Benchmark for Ca3BCNCl2 (Pnma)

Density: calculated: r²SCAN 2.54 g/cm³ | expt.: 2.53 g/cm³ (orthorhombic, X-ray density)